Simulation summary

Al5S12Y3 (#230) | DFT-r2SCAN | pressure coefficient of the band gap dE_g/dP: -9.7 meV/GPa | theoretical dE_g/d ln V: 0.82 eV | theoretical logarithmic volume derivative of the minimum direct bandgap: 0.82 eV | bulk modulus (K): 84.5 GPa
Ba2MgO12Te3 (#166) | DFT-r2SCAN | stiffness coefficient c11: 198 GPa | stiffness coefficient c12: 37.9 GPa | stiffness coefficient c13: 33.2 GPa | stiffness coefficient c33: 161 GPa | stiffness coefficient c44: 27.9 GPa | stiffness coefficient c14: -0.9 GPa
IPb2Sb (#166) | r2SCAN+rVV10 | zz component of the Pb electric-field-gradient tensor in its principal axis system: 9.75 ×10²¹ V/m² | η of the EFG at Pb: 0.00 | zz component of the Sb electric-field-gradient tensor in its principal axis system: -5.33 ×10²¹ V/m² | η of the EFG at Sb: 0.00 | Sb quadrupolar coupling magnitude: 70.0 MHz | highest-frequency Sb NQR line: 21.0 MHz
Ga6SnSr12 (#204) | DFT-r2SCAN | net magnetic moment μ: 0.23 μ_B/atom